{"compound": "triclinic SrMn(PO4)2", "space_group": "P-1, no. 2", "method": "DFT-HSE06", "calculated VBM–CBM gap [eV]": 2.15}
{"compound": "triclinic C16H10ClNO2", "space_group": "P-1, no. 2", "method": "r2SCAN+rVV10", "number of 2p electrons per nitrogen atom in filled states": 3.6, "VBM-referenced center of mass of the occupied N 2p partial DOS [eV]": -5.78, "number of 3p electrons per chlorine atom in filled states": 5.0, "VBM-referenced center of mass of the occupied Cl 3p partial DOS [eV]": -3.43}
{"compound": "orthorhombic TlMgPO4·6H2O", "space_group": "Pmn21, no. 31", "method": "r2SCAN shifted to the HSE06 gap+SOC", "long-wavelength index of refraction": 1.60, "optical dielectric constant": 2.57, "RI at 589 nm": 1.62, "zero-frequency electronic birefringence Δn(0)": 0.007, "birefringence (λ = 589 nm)": 0.007, "Abbe value": 48}
{"compound": "tetragonal HfZrIn", "space_group": "I4mm, no. 107", "method": "DFT-r2SCAN", "interband ε2 at 3 eV": 16, "interband ε2 at 5 eV": 12}